Simulation summary

| formula | method | remark | thermochemical threshold energy at 0 K [eV] |
|---|---|---|---|
| gas-phase electron-impact dissociative ionization TaF$_{2}$(OH) + e⁻ → F⁺ + TaF(OH) + 2e⁻ | r²SCAN-D4//ωB97X-D3(BJ) | not checked against measurements; a ground state's spin is unsure | 24.04 |
| gas-phase dissociative ionization e⁻ + SiF3(NEt2) → SiF2(NEt2)⁺ + F + 2 e⁻ | B2GP-PLYP-D3(BJ)//ωB97X-D3(BJ) | not checked against measurements | 13.81 |